DFT results

amorphous In-Ga-Zn oxide (In:Ga:Zn = 3:1:2), O atom (bonded to 2 In, 1 Ga and 1 Zn; 3.04 Å from the defect) at interstitial H (charge -1; as H on metal; nearest metals Zn at 1.8 Å, In at 1.8 Å, Ga at 2.3 Å, Zn at 2.6 Å and In at 3.5 Å)
functional: LAK on r2SCAN geometries
remark: such values missed their lab check; a learned potential made the glass; usually not the lowest form at this charge
¹⁷O quadrupole coupling constant (C_Q): 2.06 MHz

non-crystalline In–Ga–Zn oxide with [In]:[Ga]:[Zn] = 1:4:1, O atom (bonded to 3 Ga; to 3 Ga and 1 Zn without the defect; 2.95 Å from the defect) at an O vacancy holding two H (charge 0; as two H on metals; the missing O was bonded to 1 In and 2 Ga; nearest metals Ga at 2.1 Å, Ga at 2.4 Å, In at 2.5 Å, Ga at 2.9 Å and Ga at 3.3 Å)
functional: r²SCAN
remark: such values missed their lab check; a learned potential made the glass
¹⁷O quadrupole coupling constant (C_Q): 4.09 MHz
asymmetry parameter η of the electric field gradient tensor: 0.22

indium zinc oxide (amorphous, 1 In per 5 Zn), O atom (bonded to 1 In and 3 Zn; 3.66 Å from the defect) at an O vacancy (charge +2; the missing O was bonded to 3 In and 2 Zn; nearest metals In at 2.5 Å, In at 2.5 Å, Zn at 2.5 Å, In at 2.6 Å and Zn at 2.7 Å)
functional: HSE06 on r2SCAN geometries
remark: such values missed their lab check; a learned potential made the glass
¹⁷O quadrupole coupling constant (C_Q): 2.52 MHz

amorphous InGaZnO₄ generated with a cooling rate of 270 K/ps, O atom (bonded to 1 In and 2 Ga; 3.48 Å from the defect) at interstitial H (charge +1; as a hydroxyl; nearest metals In at 2.7 Å, Zn at 2.8 Å, In at 2.8 Å, In at 3.1 Å and In at 3.1 Å)
functional: LAK on r2SCAN geometries
remark: such values missed their lab check; a learned potential made the glass; includes a lasting rearrangement of the glass
¹⁷O quadrupole coupling constant (C_Q): 6.14 MHz

amorphous In-Ga-Zn oxide (In:Ga:Zn = 3:2:1), O atom (bonded to 2 In and 1 Ga; to 3 In and 1 Ga without the defect; 2.27 Å from the defect) at an O vacancy (charge +2; the missing O was bonded to 2 In and 2 Ga; nearest metals In at 2.2 Å, Ga at 2.2 Å, Ga at 2.3 Å, In at 2.4 Å and In at 3.0 Å)
functional: HSE06 on r2SCAN geometries
remark: such values missed their lab check; a learned potential made the glass; includes a lasting rearrangement of the glass
¹⁷O quadrupole coupling constant (C_Q): 4.29 MHz

non-crystalline In–Ga–Zn oxide with [In]:[Ga]:[Zn] = 2:1:3, O atom (bonded to 2 In and 2 Zn; 3.52 Å from the defect) at an O vacancy (charge 0; the missing O was bonded to 2 In and 2 Zn; nearest metals Zn at 1.6 Å, In at 1.7 Å, In at 2.4 Å, Zn at 2.4 Å and Zn at 3.7 Å)
functional: LAK on r2SCAN geometries
remark: such values missed their lab check; a learned potential made the glass; the sign means little, as η is near 1
¹⁷O quadrupole coupling constant (C_Q): -1.75 MHz

non-crystalline In–Ga–Zn oxide with [In]:[Ga]:[Zn] = 1:3:2, O atom (bonded to 1 In, 1 Ga and 2 Zn at 1.84 to 2.14 Å), no defects, quench #2
functional: r²SCAN
remark: such values missed their lab check; a learned potential made the glass
¹⁷O quadrupole coupling constant (C_Q): 2.89 MHz
asymmetry parameter η of the electric field gradient tensor: 0.61

amorphous In-Ga-Zn oxide (In:Ga:Zn = 2:1:1), O atom (bonded to 4 In; 3.76 Å from the defect) at interstitial H (charge +1; as a hydroxyl; nearest metals Zn at 2.5 Å, In at 2.7 Å, In at 2.8 Å, In at 3.2 Å and In at 3.2 Å)
functional: HSE06 on r2SCAN geometries
remark: such values missed their lab check; a learned potential made the glass
¹⁷O quadrupole coupling constant (C_Q): 3.79 MHz

non-crystalline In–Ga–Zn oxide with [In]:[Ga]:[Zn] = 2:1:2, O atom (bonded to 1 Ga and 3 Zn; 3.37 Å from the defect) at an O vacancy (charge 0; the missing O was bonded to 1 In, 1 Ga and 2 Zn; nearest metals Zn at 1.6 Å, Ga at 1.8 Å, Zn at 1.8 Å, In at 2.9 Å and Zn at 3.4 Å)
functional: HSE06 on r2SCAN geometries
remark: such values missed their lab check; a learned potential made the glass; the sign means little, as η is near 1
¹⁷O quadrupole coupling constant (C_Q): -2.58 MHz

indium gallium oxide (amorphous, 3 In per 1 Ga), O atom (bonded to 4 In; 3.27 Å from the defect) at interstitial H (charge +1; as a hydroxyl; nearest metals Ga at 2.3 Å, In at 2.6 Å, In at 2.8 Å, In at 3.0 Å and In at 3.0 Å)
functional: HSE06 on r2SCAN geometries
remark: such values missed their lab check; a learned potential made the glass
¹⁷O quadrupole coupling constant (C_Q): 0.62 MHz

amorphous In2O3, O atom (bonded to 4 In; to 3 In without the defect; 3.97 Å from the defect) at interstitial H (charge -1; as a hydroxyl; nearest metals In at 2.6 Å, In at 2.7 Å, In at 2.8 Å, In at 2.8 Å and In at 3.1 Å)
functional: LAK on r2SCAN geometries
remark: such values missed their lab check; a learned potential made the glass; it may ionize in a larger cell; metals trap two of the electrons, and in HSE06 such forms are almost never as stable as charge +1; includes a lasting rearrangement of the glass
¹⁷O quadrupole coupling constant (C_Q): 1.25 MHz

non-crystalline In–Ga–Zn oxide with [In]:[Ga]:[Zn] = 5:1:6, O atom (bonded to 2 In, 1 Ga and 1 Zn at 1.95 to 2.33 Å), no defects, quench #2
functional: HSE06 on r2SCAN geometries
remark: such values missed their lab check; a learned potential made the glass
¹⁷O quadrupole coupling constant (C_Q): -1.15 MHz

indium zinc oxide (amorphous, 1 In per 2 Zn), O atom (bonded to 2 In and 2 Zn at 1.97 to 2.20 Å) (the higher in coupling of 2 such), no defects, quench #1
functional: r²SCAN
remark: such values missed their lab check; a learned potential made the glass
¹⁷O quadrupole coupling constant (C_Q): 2.02 MHz
asymmetry parameter η of the electric field gradient tensor: 0.61

non-crystalline In–Ga–Zn oxide with [In]:[Ga]:[Zn] = 3:1:1, O atom (bonded to 2 In and 2 Zn; 2.84 Å from the defect) at an O vacancy (charge 0; the missing O was bonded to 1 In and 2 Ga; nearest metals Ga at 1.6 Å, In at 1.7 Å, Ga at 2.4 Å, Zn at 2.6 Å and In at 3.4 Å)
functional: r²SCAN
remark: such values missed their lab check; a learned potential made the glass
¹⁷O quadrupole coupling constant (C_Q): 2.84 MHz
asymmetry parameter η of the electric field gradient tensor: 0.82

indium gallium oxide (amorphous, 2 In per 1 Ga), O atom (bonded to 3 In and 1 Ga; 3.91 Å from the defect) at interstitial H (charge -1; as H on metal; nearest metals In at 1.8 Å, In at 2.2 Å, In at 2.5 Å, In at 3.0 Å and In at 3.2 Å)
functional: HSE06 on r2SCAN geometries
remark: such values missed their lab check; a learned potential made the glass; usually not the lowest form at this charge; includes a lasting rearrangement of the glass
¹⁷O quadrupole coupling constant (C_Q): 3.23 MHz

amorphous In-Ga-Zn oxide (In:Ga:Zn = 4:2:3), O atom (bonded to 2 In and 1 Zn; 2.79 Å from the defect) at an O vacancy (charge +2; the missing O was bonded to 2 In and 2 Zn; nearest metals Zn at 2.3 Å, In at 2.5 Å, Zn at 2.6 Å, In at 3.1 Å and In at 3.3 Å)
functional: LAK on r2SCAN geometries
remark: such values missed their lab check; a learned potential made the glass
¹⁷O quadrupole coupling constant (C_Q): 5.83 MHz

non-crystalline In–Ga–Zn oxide with [In]:[Ga]:[Zn] = 1:2:1, O atom (bonded to 2 In, 1 Ga and 1 Zn; 3.16 Å from the defect) at interstitial H (charge -1; as H on metal; nearest metals Zn at 1.7 Å, Ga at 1.9 Å, Ga at 2.5 Å, Ga at 2.8 Å and Zn at 3.1 Å)
functional: LAK on r2SCAN geometries
remark: such values missed their lab check; a learned potential made the glass; usually not the lowest form at this charge; includes a lasting rearrangement of the glass
¹⁷O quadrupole coupling constant (C_Q): 2.93 MHz

indium gallium oxide (amorphous, 1 In per 2 Ga), O atom (bonded to 1 In and 2 Ga; 2.98 Å from the defect) at interstitial H (charge -1; as H on metal; nearest metals Ga at 1.5 Å, Ga at 2.2 Å, Ga at 2.8 Å, Ga at 3.1 Å and Ga at 3.7 Å)
functional: LAK on r2SCAN geometries
remark: such values missed their lab check; a learned potential made the glass; usually not the lowest form at this charge; includes a lasting rearrangement of the glass
¹⁷O quadrupole coupling constant (C_Q): 3.80 MHz

non-crystalline In–Ga–Zn oxide with [In]:[Ga]:[Zn] = 1:1:4, O atom (bonded to 4 Zn; 3.64 Å from the defect) at an O vacancy holding one H (charge +1; as H on metal; the missing O was bonded to 4 Zn; nearest metals Zn at 2.1 Å, Zn at 2.3 Å, Zn at 2.4 Å, Zn at 2.6 Å and Zn at 3.3 Å)
functional: HSE06 on r2SCAN geometries
remark: such values missed their lab check; a learned potential made the glass; includes a lasting rearrangement of the glass
¹⁷O quadrupole coupling constant (C_Q): 1.16 MHz

amorphous In-Ga-Zn oxide (In:Ga:Zn = 1:1:2), O atom (bonded to 2 Ga and 1 Zn; 3.48 Å from the defect) at an O vacancy holding two H (charge 0; as two H on metals; the missing O was bonded to 3 In and 1 Zn; nearest metals In at 2.1 Å, Zn at 2.3 Å, In at 2.5 Å, In at 2.6 Å and Zn at 3.4 Å)
functional: LAK on r2SCAN geometries
remark: such values missed their lab check; a learned potential made the glass; includes a lasting rearrangement of the glass
¹⁷O quadrupole coupling constant (C_Q): 4.84 MHz

amorphous In-Ga-Zn oxide (In:Ga:Zn = 5:1:3), O atom (bonded to 4 In; 3.83 Å from the defect) at interstitial H (charge +1; as a hydroxyl; nearest metals Zn at 2.3 Å, In at 2.6 Å, In at 2.7 Å, In at 2.7 Å and Zn at 3.0 Å)
functional: r²SCAN
remark: such values missed their lab check; a learned potential made the glass
¹⁷O quadrupole coupling constant (C_Q): 2.64 MHz
asymmetry parameter η of the electric field gradient tensor: 0.40

non-crystalline In–Ga–Zn oxide with [In]:[Ga]:[Zn] = 1:3:6, O atom (bonded to 2 Ga and 2 Zn; 3.07 Å from the defect) at interstitial H (charge -1; as H on metal; nearest metals Zn at 1.6 Å, Zn at 1.7 Å, Zn at 2.7 Å, Zn at 3.0 Å and Zn at 3.0 Å)
functional: LAK on r2SCAN geometries
remark: such values missed their lab check; a learned potential made the glass; usually not the lowest form at this charge; the sign means little, as η is near 1
¹⁷O quadrupole coupling constant (C_Q): 2.17 MHz

amorphous In-Ga-Zn oxide (In:Ga:Zn = 10:1:1), O atom (bonded to 4 In; 3.85 Å from the defect) at interstitial H (charge -1; as a hydroxyl; nearest metals In at 2.6 Å, Ga at 2.7 Å, In at 2.7 Å, In at 3.1 Å and Zn at 3.2 Å)
functional: LAK on r2SCAN geometries
remark: such values missed their lab check; a learned potential made the glass; metals trap two of the electrons, and in HSE06 such forms are almost never as stable as charge +1; includes a lasting rearrangement of the glass
¹⁷O quadrupole coupling constant (C_Q): -1.59 MHz

amorphous In-Zn oxide (In:Zn = 1:3), O atom (bonded to 4 Zn at 1.86 to 2.08 Å), defect-free, quenched sample 1
functional: r2SCAN with semicore states
remark: such values missed their lab check; a learned potential made the glass
¹⁷O quadrupole coupling constant (C_Q): 2.71 MHz

amorphous In-Zn oxide (In:Zn = 1:1), O atom (bonded to 3 In and 1 Zn; to 2 In and 1 Zn without the defect; 3.03 Å from the defect) at interstitial H (charge -1; as a hydroxyl; nearest metals In at 2.6 Å, In at 2.6 Å, Zn at 2.7 Å, In at 2.7 Å and In at 2.9 Å)
functional: HSE06 on r2SCAN geometries
remark: such values missed their lab check; a learned potential made the glass; it may ionize in a larger cell; metals trap two of the electrons, and in HSE06 such forms are almost never as stable as charge +1
¹⁷O quadrupole coupling constant (C_Q): 1.96 MHz

indium gallium oxide (amorphous, 1 In per 5 Ga), O atom (bonded to 1 In and 3 Ga at 1.85 to 2.29 Å), no defects, quench #2
functional: LAK on r2SCAN geometries
remark: such values missed their lab check; a learned potential made the glass
¹⁷O quadrupole coupling constant (C_Q): -3.92 MHz

amorphous Ga₂O₃, O atom (bonded to 3 Ga; 2.64 Å from the defect) at an O vacancy holding one H (charge +1; as H on metal; the missing O was bonded to 3 Ga; nearest metals Ga at 1.7 Å, Ga at 2.5 Å, Ga at 2.6 Å, Ga at 3.6 Å and Ga at 3.6 Å)
functional: LAK on r2SCAN geometries
remark: such values missed their lab check; a learned potential made the glass; includes a lasting rearrangement of the glass
¹⁷O quadrupole coupling constant (C_Q): 5.98 MHz

amorphous Ga-Zn oxide (Ga:Zn = 2:1), O atom (bonded to 1 Ga and 2 Zn; 3.02 Å from the defect) at interstitial H (charge +1; as a hydroxyl; nearest metals Zn at 2.3 Å, Ga at 2.4 Å, Zn at 2.6 Å, Zn at 2.8 Å and Ga at 3.1 Å)
functional: LAK on r2SCAN geometries
remark: such values missed their lab check; a learned potential made the glass; the sign means little, as η is near 1
¹⁷O quadrupole coupling constant (C_Q): -3.67 MHz

gallium zinc oxide (amorphous, 1 Ga per 5 Zn), O atom (bonded to 4 Zn at 1.88 to 2.06 Å), no defects, quench #1
functional: r²SCAN
remark: such values missed their lab check; a learned potential made the glass; the sign means little, as η is near 1
¹⁷O quadrupole coupling constant (C_Q): 2.31 MHz
asymmetry parameter η of the electric field gradient tensor: 0.92

amorphous In-Ga-Zn oxide (In:Ga:Zn = 4:1:1), O atom (bonded to 3 In at 2.00 to 2.11 Å), defect-free, quenched sample 2
functional: r²SCAN
remark: such values missed their lab check; a learned potential made the glass
¹⁷O quadrupole coupling constant (C_Q): 5.19 MHz
asymmetry parameter η of the electric field gradient tensor: 0.30